DFT results

Br-terminated Si(100)-(2×1) (one Br per dimer atom), recoil ejection of Br from the surface, primary knock-on atom Br in the topmost position, 1 Br–Si bond to the slab, directed along the normal toward vacuum, 1.18 nm² cell, 0 K; r2SCAN (remark: Bader's method divides the host's own bonds unreliably); pre-recoil average Bader net charge of the silicon atoms bonded to it 0.59 e